Simulation summary

Q: What does transition-state theory on HSE06-D3(BJ)//r²SCAN+rVV10 give for the etch step (*N)3Si(NH2) + HF(g) + H2O(g) → (*N)3SiF + H2O(g) + NH3(g) (HF replacing NH2, with H2O as the proton's relay) on NH$_2$/NH-terminated β-Si$_3$N$_4$(10$\bar{1}$0) (4.5 NH$_2$/nm², 4.5 NH/nm²) (1.32 nm² slab model) (remark: r2SCAN+rVV10 missed its lab check on barriers; a proton is already shared or passed in the adsorbed state)?
A: The log base 10 of the per-second reaction rate constant of the adsorbed species at 25 °C is -2.2, the log base 10 of the per-second reaction rate constant of the adsorbed species at 250 °C is 4.7 and the log base 10 of the per-second reaction rate constant of the adsorbed species at 600 °C is 8.6.

Task: estimate the transition-state theory on RPBE//r²SCAN+rVV10 result for the reaction Ta-O-H* + AlMe3 → Ta-O-AlMe2* + CH4 (next cycle's ligand exchange; following O-H* + TaCl5 → O-TaCl4* + HCl and then O-TaCl4* + H2O → O-TaCl3(OH)* + HCl and then O-TaCl3(OH)* + H2O → O-TaCl2(OH)2* + HCl and then O-TaCl2(OH)2* + H2O → O-TaCl(OH)3* + HCl and then O-TaCl(OH)3* + H2O → O-Ta(OH)4* + HCl; the grafted Ta is bonded to one O and one OH of the surface) on hydroxylated α-cristobalite SiO$_2$(101) (single silanols, 4.9 OH/nm²) (lateral cell size 1.63 nm²) (remark: r2SCAN+rVV10 missed its lab check on barriers).
Answer: base-10 log of the elementary-step rate constant, in s⁻¹, from the adsorbed initial state at 100 °C 5.4, base-10 log of the elementary-step rate constant, in s⁻¹, from the adsorbed initial state at 200 °C 7.2, base-10 log of the elementary-step rate constant, in s⁻¹, from the adsorbed initial state at 300 °C 8.4 and base-10 log of the elementary-step rate constant, in s⁻¹, from the adsorbed initial state at 400 °C 9.2